Within AM05, In2SnGeAs2 (P1) is found to have an electronic DOS in a window of about ±0.2 eV centered on the Fermi energy of 0.221 states/eV per atom. Within PBEsol+SOC, Y₃Co₂Ga (P4/mmm, tetragonal) (with the lattice vectors of Sc₃Co₂Ga) is found to have an electronic DOS in a window of about ±0.2 eV centered on the Fermi energy of 0.615 states/eV per atom. Within WC, Ni₃Si (Pm-3m, cubic) (+2.25% shear deformation between [110] and [001]) is found to have an electronic DOS in a window of about ±0.2 eV centered on the Fermi energy of 0.552 states/eV per atom, a mean Fermi speed of 1.513 10⁵ m/s, an energy difference ΔE with respect to the unstrained lattice of 2.659 meV/atom and a τ_shear of 3.416 GPa. NbRuPdCu (Pmmm, orthorhombic) was studied in PBEsol, where its electronic DOS in a window of about ±0.2 eV centered on the Fermi energy equals 0.269 states/eV per atom, its mean Fermi speed equals 4.516 10⁵ m/s, its VRH shear modulus G equals 101.1 GPa, its VRH-averaged elastic modulus E equals 265.2 GPa, its orientationally averaged unscreened plasma frequency equals 3.497 eV and its ρ0λ averaged over transport directions equals 23.50 10⁻¹⁶ Ω m². Within optB88-vdW, LaGa6Al (P4/mmm) (remark: doubtful) is found to have an electronic DOS in a window of about ±0.2 eV centered on the Fermi energy of 0.360 states/eV per atom. Y3AlN (Pm-3m) was studied in BLYP, where its electronic DOS in a window of about ±0.2 eV centered on the Fermi energy equals 0.424 states/eV per atom. Within LDA, SrZn₂ (P4/nmm, tetragonal) (with the lattice vectors of SrAl₂) is found to have an electronic DOS in a window of about ±0.2 eV centered on the Fermi energy of 0.705 states/eV per atom. hexagonal close-packed Zr was studied in sX-LDA, where its electronic DOS in a window of about ±0.2 eV centered on the Fermi energy equals 0.811 states/eV per atom and its mean Fermi speed equals 3.857 10⁵ m/s. MgZrNi₂ (Amm2, orthorhombic) was studied in HSE06, where its electronic DOS in a window of about ±0.2 eV centered on the Fermi energy equals 0.558 states/eV per atom. Within HSE06, AuInSn (P6₃mc, hexagonal) is found to have an electronic DOS in a window of about ±0.2 eV centered on the Fermi energy of 0.378 states/eV per atom. Within LDA, Ta₃Ni (Pm-3n, cubic) is found to have an electronic DOS in a window of about ±0.2 eV centered on the Fermi energy of 0.973 states/eV per atom. Within LDA (VWN), Cu4AgIn (Cmmm) is found to have an electronic DOS in a window of about ±0.2 eV centered on the Fermi energy of 0.313 states/eV per atom. Within optB88-vdW, Ca₂Pd₃Si (R-3m, rhombohedral) ((11-20) biaxial strain, ε∥ = +2%, ε⊥ = 0) is found to have an electronic DOS in a window of about ±0.2 eV centered on the Fermi energy of 0.326 states/eV per atom, an energy difference ΔE with respect to the unstrained lattice of 9.819 meV/atom and an average of the two in-plane principal stresses (tension taken as positive) of 4.127 GPa. Sn₃Cu₂In (P-6m2, hexagonal) was studied in PBEsol, where its electronic DOS in a window of about ±0.2 eV centered on the Fermi energy equals 0.419 states/eV per atom, its orientationally averaged unscreened plasma frequency equals 8.123 eV, its ħω_p,ab equals 8.442 eV, its unscreened plasma frequency along c equals 7.445 eV, its ρ0λ averaged over transport directions equals 8.729 10⁻¹⁶ Ω m² and its basal-plane ρλ equals 8.379 10⁻¹⁶ Ω m². Within LAK, Ge5Si2C (P3m1) is found to have an electronic DOS in a window of about ±0.2 eV centered on the Fermi energy of 0.058 states/eV per atom. Within HSEsol, PdAuZn (Cm, monoclinic) is found to have an electronic DOS in a window of about ±0.2 eV centered on the Fermi energy of 0.183 states/eV per atom. Within HSE06, RhNiCuSn (F-43m, cubic) (remark: doubtful: a missing or small moment may come from starting with too little spin, or none) is found to have an electronic DOS in a window of about ±0.2 eV centered on the Fermi energy of 0.469 states/eV per atom and a mean Fermi speed of 5.592 10⁵ m/s. TiPt₄Al (Cmmm, orthorhombic) (+1% isotropic strain within the (001) plane) was studied in WC, where its electronic DOS in a window of about ±0.2 eV centered on the Fermi energy equals 0.433 states/eV per atom. Ba₂CuAuO₄ (P4/mmm, tetragonal) (-1% isotropic strain within the (100) plane) was studied in LDA, where its electronic DOS in a window of about ±0.2 eV centered on the Fermi energy equals 0.731 states/eV per atom and its largest atomic spin magnetic moment equals 0.001 Bohr magnetons. Within HSE06, Ge₂SiC (P-4m2, tetragonal) (3 GPa) is found to have an electronic DOS in a window of about ±0.2 eV centered on the Fermi energy of 0.013 states/eV per atom. Within WC, NiTe₂ (Pnnm, orthorhombic) is found to have an electronic DOS in a window of about ±0.2 eV centered on the Fermi energy of 0.580 states/eV per atom. Within LDA, In₃Al₂Bi₂ (C2/m, monoclinic) (with the lattice vectors of In₃Ga₂Bi₂) is found to have an electronic DOS in a window of about ±0.2 eV centered on the Fermi energy of 0.405 states/eV per atom. Sr₂Au (Pnnm, orthorhombic) (-1.2% isotropic strain within the (010) plane) was studied in r²SCAN+SOC, where its electronic DOS in a window of about ±0.2 eV centered on the Fermi energy equals 0.598 states/eV per atom, its energy difference ΔE with respect to the unstrained lattice equals 1.161 meV/atom and its average of the two in-plane principal stresses (tension taken as positive) equals -0.388 GPa. Within HSEsol, MnCuGa (P6₃/mmc, hexagonal) (+1.6% isotropic strain within the (11-20) plane) is found to have an electronic DOS in a window of about ±0.2 eV centered on the Fermi energy of 0.315 states/eV per atom, a spin polarisation near the Fermi level of -33.69 % and a largest atomic spin magnetic moment of 4.192 Bohr magnetons.